Computed values

Crystal & System & Method & Zero-point vibrational energy correction to the barrier height [eV] & ZPE correction to the reaction energy, with separated products as the final state [eV] \\
\hline
otherwise clean Ge(001)-2×1 & reaction Cl* + H* → HCl(g) (recombinative desorption) at facing atoms of two dimer rows (Ge-Cl and Sn-H), 2.56 nm² cell & r²SCAN+rVV10 & -0.09 & -0.03 \\